## AgRu$_5$Ta$_4$ (space group C2/m, monoclinic)
DFT-PBEsol results
V/N: 15.4 Å3/atom

## Sn$_6$Ag$_2$AuPd (space group P2, monoclinic), +0.8% uniaxial deformation along [100]
DFT-PBEsol results
V/N: 22.8 Å3/atom

## GaLiCo$_4$Ge$_2$ (space group P4/mmm, tetragonal)
vdW-DF3-opt2 results
V/N: 11.2 Å3/atom

## CuCo$_5$P (space group P4/mmm, tetragonal)
DFT-r2SCAN results
V/N: 11.3 Å3/atom